Computed values

We ran r²SCAN on orthorhombic ZnGeN<sub>2</sub> (zinc germanium dinitride) in Pmc2<sub>1</sub> and found that its D<sub>calc</sub> is 6.06 g/cm^3, its energy above the convex hull of competing phases is 26 meV/atom and its energy of cohesion is 4.02 eV atom⁻¹.
When cubic RaB<sub>6</sub> in Pm-3m is calculated with r²SCAN, the D<sub>calc</sub> is 5.99 g/cm^3, the energy above the convex hull of competing phases is -407 meV/atom and the energy of cohesion is 5.92 eV atom⁻¹.
When cubic Sr<sub>3</sub>Hg<sub>3</sub>Sb<sub>4</sub> in I-43d is calculated with r²SCAN, the D<sub>calc</sub> is 7.52 g/cm^3, the energy above the convex hull of competing phases is 26 meV/atom and the energy of cohesion is 2.39 eV atom⁻¹.
We ran r²SCAN on orthorhombic LiCu<sub>2</sub>Mn<sub>6</sub>Te<sub>9</sub> in Imm2 and found that its D<sub>calc</sub> is 5.04 g/cm^3, its energy above the convex hull of competing phases is 71 meV/atom, its energy of cohesion is 3.19 eV atom⁻¹ and its DOS(E<sub>F</sub>) is 0.36 per eV per atom.